Calculated properties

MnC2N2SeS (Cm) by rVV10 (remark: not the ground state) → highest spin magnetic moment among all atomic sites 4.003 μ_B
ZrIrCoAl intermetallic (#216) by MACE-MPA-0 (machine-learned potential) (remark: without LO-TO splitting) → highest-frequency Γ mode without LO–TO splitting 282 1/cm
Ge₃C (#12) by r2SCAN+D3(BJ) → near-Fermi-level density of states (DOS, window half-width ≈ 0.2 eV) 0.049 states/eV per atom
corundum-type dititanium trioxide by optB88-vdW → near-Fermi-level density of states (DOS, window half-width ≈ 0.4 eV) 0.578 states/eV per atom
Rb₂PdF₃Br (#38) by HSE06 → calculated minimum direct energy gap 3.071 eV
Au₂Al intermetallic (#11) by PET-OMAD-S (machine-learned potential) (remark: without LO-TO splitting) → highest-frequency Γ mode without LO–TO splitting 293 1/cm
PbHgSSe (P3m1) by PBEsol → bulk elastic modulus 49 GPa
Pt5InGa (P4/mmm) by PET-MAD-S 1.6 (machine-learned potential) → C44 73.93 GPa, Poisson's ratio νH in the Hill approximation 0.344, polycrystalline longitudinal sound velocity 3.931 km s⁻¹, aggregate shear-wave velocity VS 1.917 km s⁻¹, Debye temperature from elastic wave velocities 252.4 K
MgRh₂AgB (magnesium rhodium silver boride) (#123) by SevenNet-l3i5 (machine-learned potential) → C44 7.44 GPa, Poisson's ratio νH in the Hill approximation 0.399, polycrystalline longitudinal sound velocity 4.845 km s⁻¹, aggregate shear-wave velocity VS 1.984 km s⁻¹, Debye temperature from elastic wave velocities 272.8 K
HfZr4TiN6 (P4mm) by PBEsol (remark: without LO-TO splitting) → highest-frequency Γ mode without LO–TO splitting 627 1/cm
CaLaS₂ (calcium lanthanum sulfide) (#123) by LDA → lowest q = 0 optical phonon frequency ν_opt (minus sign if imaginary) 111.0 1/cm
TaRhCu₄ intermetallic (#216) by PET-OMat-S (machine-learned potential) → enthalpy of formation -0.11 eV/atom